Formula; Symmetry; Theory; Result
Ge2VSe4; R-3m; HSE06; calculated band gap 0.00 eV
SrIn4S7; Pmmn; HSE06; calculated band gap 2.46 eV
YScSn; P4/nmm, No. 129; r2SCAN; energy of formation -0.75 eV per atom
Ba2Mg2Sb2O; P63/mmc, No. 194; r2SCAN+rVV10; "electrons per atom (filled shells, Ba 5p) 6.0; band centre from the valence band top (filled shells, Ba 5p) -13.05 eV; electrons per atom (filled shells, Sb 5s) 1.8; band centre from the valence band top (filled shells, Sb 5s) -8.28 eV; electrons per atom (filled shells, Sb 5p) 4.9; band centre from the valence band top (filled shells, Sb 5p) -1.32 eV"
C12H11FO4S; P-1, No. 2; r2SCAN+rVV10; mean electron mass 3.50 electron masses
La5As4Se; Immm, No. 71; r2SCAN+rVV10; "elastic constant (C11) 129 GPa; elastic constant (C12) 23.7 GPa; elastic constant (C13) 66.7 GPa; elastic constant (C22) 174 GPa; elastic constant (C23) 23.7 GPa; elastic constant (C33) 127 GPa"
FeCo5Al4; P4/mmm, No. 123; r2SCAN; calculated band gap 0.00 eV
TiMn4Al3; P4/mmm, No. 123; r2SCAN; site moments (Ti) -1.07 μB
Hf6CoAl2; P-62m, No. 189; r2SCAN; "permittivity at 633 nm (ε1) 5.0; permittivity at 633 nm (ε2) 18"
Mg3PtAu2Ga3; P-62m, No. 189; r2SCAN; "interband ε2 (0.5 eV) 79; interband ε2 (0.75 eV) 77; interband ε2 (1 eV) 48; interband ε2 (1.25 eV) 39; interband ε2 (1.5 eV) 33; interband ε2 (2 eV) 16"
Ac2(CN2)NCl; Cmmm, No. 65; r2SCAN shifted to the HSE06 gap; "refractive index at long wavelengths 2.10; electronic permittivity 4.43; refractive index at 589 nm 2.18; birefringence at long wavelengths 0.091; birefringence at 589 nm 0.086; Abbe number 21"
KCuZrF7; Cmcm, No. 63; r2SCAN+U; energy of formation -3.26 eV per atom
CsRbAgCl4; Cmcm, No. 63; r2SCAN+rVV10; energy of formation -1.63 eV per atom
Ca2Ni2Ga3; C2/m, No. 12; r2SCAN; "elastic constant (C44) 71.3 GPa; elastic constant (C55) 38.8 GPa; elastic constant (C66) 30.7 GPa; elastic constant (C15) -8.8 GPa; elastic constant (C25) 1.9 GPa; elastic constant (C35) 28.0 GPa"
TlBe2CrF8; R-3, No. 148; HSE06; "calculated least direct gap 5.06 eV; calculated band gap with spin-orbit coupling 5.00 eV"
SrMg2InSn2; P-3m1, No. 164; r2SCAN; "interband ε2 (3 eV) 15; interband ε2 (5 eV) 4.5"
CrSbS2; Pc; r2SCAN+rVV10; energy of formation -0.70 eV per atom
Pt12AgZn3; P4/mmm; r2SCAN; volume 15.0 Å³ per atom
CsNi(SeO4)2; R-3, No. 148; r2SCAN+U; "electrons per atom (filled shells, Cs 5p) 6.0; band centre from the valence band top (filled shells, Cs 5p) -5.40 eV; electrons per atom (filled shells, Ni 3d) 8.0; band centre from the valence band top (filled shells, Ni 3d) -3.10 eV; electrons per atom (filled shells, Se 4p) 1.4; band centre from the valence band top (filled shells, Se 4p) -5.37 eV"
C20H24Mo2N2O8; P-1, No. 2; r2SCAN+rVV10; "energy above hull 174 meV/atom; cohesive energy 4.95 eV/atom; density 1.90 g/cm³"
Y2TiIr4Ga3; P-4m2; r2SCAN; "colour CIELAB (L*) 75; colour CIELAB (a*) 0.00; colour CIELAB (b*) -2; colour CIELAB (C*) 2"
C10H17Cl5ORuS2; P-1, No. 2; HSE06; calculated band gap 4.11 eV
CeCmBr6; Amm2; r2SCAN+rVV10; volume 29.8 Å³ per atom
Au5InSb; P4/mmm, No. 123; r2SCAN; "states at the Fermi level per eV per atom of its element (Au 5d) 0.095; states at the Fermi level per eV per atom of its element (In 5s) 0.14; states at the Fermi level per eV per atom of its element (In 5p) 0.34; states at the Fermi level per eV per atom of its element (Sb 5s) 0.042; states at the Fermi level per eV per atom of its element (Sb 5p) 0.58"